anatase TiO2, Sn_Ti defect, charge 0, atom: O with 2 Ti at 1.96 Å and 1 Sn at 2.06 Å, 2.1 Å from the defect
functional: PBEsol ΔSCF on r2SCAN geometries
remark: such values missed their lab check
core-level O 1s binding-energy shift (relative to the perfect crystal): -0.01 eV